Simulation summary

Task: estimate the r2SCAN+rVV10 result for Tm2Te5 (Cmcm, #63).
Answer: electrons per atom (filled shells, Tm 5d) 2.0, electrons per atom (filled shells, Te 5s) 1.8, band centre from the Fermi level (filled shells, Te 5s) -11.51 eV, electrons per atom (filled shells, Te 5p) 4.3 and band centre from the Fermi level (filled shells, Te 5p) -3.18 eV

Task: estimate the r2SCAN+rVV10 result for Na4Y3InSe8 (R-3m).
Answer: electrons per atom (filled shells, Y 4d) 1.7, electrons per atom (filled shells, In 5s) 1.0, band centre from the valence band top (filled shells, In 5s) -5.44 eV, electrons per atom (filled shells, In 5p) 1.6, electrons per atom (filled shells, Se 4p) 4.9 and band centre from the valence band top (filled shells, Se 4p) -1.64 eV

Q: What does r2SCAN+rVV10 give for C11H5N3O4 (P-1, #2)?
A: The electrons per atom (filled shells, C 2p) is 2.5, the band centre from the valence band top (filled shells, C 2p) is -5.70 eV, the electrons per atom (filled shells, H 1s) is 0.6, the band centre from the valence band top (filled shells, H 1s) is -6.24 eV, the electrons per atom (filled shells, O 2p) is 4.3 and the band centre from the valence band top (filled shells, O 2p) is -4.64 eV.

Q: What does r²SCAN give for GaMg3Sr2 (R-3m, #166)?
A: The electrons per atom (filled shells, Ga 4s) is 1.8, the band centre from the Fermi level (filled shells, Ga 4s) is -5.73 eV, the electrons per atom (filled shells, Ga 4p) is 3.4 and the band centre from the Fermi level (filled shells, Ga 4p) is -1.64 eV.

Task: estimate the r2SCAN+rVV10 result for BaGeS2 (Pmc21, #26).
Answer: electrons per atom (filled shells, Ba 5p) 6.0, band centre from the valence band top (filled shells, Ba 5p) -12.14 eV, electrons per atom (filled shells, Ge 4s) 1.7, band centre from the valence band top (filled shells, Ge 4s) -6.92 eV, electrons per atom (filled shells, Ge 4p) 2.2 and electrons per atom (filled shells, S 3p) 4.9

Q: What does r2SCAN+rVV10 give for InTlCs2Cl4 (P2/m, #10)?
A: The electrons per atom (filled shells, Cs 5p) is 6.0, the band centre from the valence band top (filled shells, Cs 5p) is -7.52 eV, the electrons per atom (filled shells, Tl 6s) is 1.9, the band centre from the valence band top (filled shells, Tl 6s) is -3.70 eV, the electrons per atom (filled shells, Tl 6p) is 0.7 and the electrons per atom (filled shells, In 5s) is 1.9.

Q: What does r²SCAN give for GaRhEr (Pnma, #62)?
A: The electrons per atom (filled shells, Er 5d) is 2.0, the band centre from the Fermi level (filled shells, Er 5d) is -2.58 eV, the electrons per atom (filled shells, Rh 4d) is 8.4, the band centre from the Fermi level (filled shells, Rh 4d) is -2.54 eV, the electrons per atom (filled shells, Ga 4s) is 1.1 and the band centre from the Fermi level (filled shells, Ga 4s) is -6.86 eV.

Q: What does r2SCAN+rVV10 give for NaCdAuTe2 (Pccm)?
A: The electrons per atom (filled shells, Te 5p) is 4.9 and the band centre from the valence band top (filled shells, Te 5p) is -1.82 eV.